[DD-PBE0 on HSE06 geometries] diamond cubic Si, interstitial carbon paired with sulfur at a substitutional site (C_i–S_Si), charge +1, spin 1/2, about Cs symmetry, nucleus: Si with 1 S at 2.26 Å and 3 Si at 2.32 to 2.38 Å, 3.25 Å from the atom with the most spin, mean of 2 alike (remark: the isotropic part lacks core polarization): ²⁹Si isotropic hyperfine coupling constant = -22.9 MHz, silicon-29 dipolar hyperfine coupling constant (A∥ − A_iso)/2 = -4.02 MHz
[PBEsol on HSE06 geometries] N2 O1 Si2 in Cmc2_1, phosphorus atom occupying a silicon lattice site (PSi), charge -2, spin 1/2, about C1 symmetry, nucleus: Si with 1 O at 1.63 Å and 3 N at 1.72 to 1.76 Å, 3.13 Å from the atom with the most spin (remark: this charge is never the stable one; the isotropic part lacks core polarization): ²⁹Si isotropic hyperfine coupling constant = -13.2 MHz, silicon-29 dipolar hyperfine coupling constant (A∥ − A_iso)/2 = -1.48 MHz
[r²SCAN on HSE06 geometries] 4H-SiC, interstitial oxygen paired with interstitial nitrogen (O_i–N_i), 4H polytype, charge 0, spin 1/2, about Cs symmetry, nucleus: Si with 1 O at 1.81 Å, 1 N at 1.83 Å and 3 C at 1.88 to 1.92 Å, 1.83 Å from the atom with the most spin (remark: this charge is never the stable one; the isotropic part lacks core polarization): ²⁹Si isotropic hyperfine coupling constant = 20.4 MHz, silicon-29 dipolar hyperfine coupling constant (A∥ − A_iso)/2 = 0.72 MHz
[r²SCAN on HSE06 geometries] β-Si3N4, arsenic atom occupying a nitrogen lattice site (AsN), charge -3, spin 1/2, on the N site with 3 Si at a mean 1.74 Å, about C1 symmetry, nucleus: Si with 4 N at 1.71 to 1.75 Å, 3.44 Å from the atom with the most spin (remark: this charge is never the stable one; the isotropic part lacks core polarization): ²⁹Si isotropic hyperfine coupling constant = -13.5 MHz, silicon-29 dipolar hyperfine coupling constant (A∥ − A_iso)/2 = -1.25 MHz
[HSE] alpha-quartz SiO2 in P3_221, tin atom occupying a silicon lattice site paired with a carbon atom occupying a silicon lattice site (SnSi–CSi), charge +1, spin 1/2, about C1 symmetry, nucleus: Si with 4 O at 1.61 to 1.62 Å, 4.22 Å from the atom with the most spin (remark: the isotropic part lacks core polarization): ²⁹Si isotropic hyperfine coupling constant = 1.16 MHz, silicon-29 dipolar hyperfine coupling constant (A∥ − A_iso)/2 = -0.16 MHz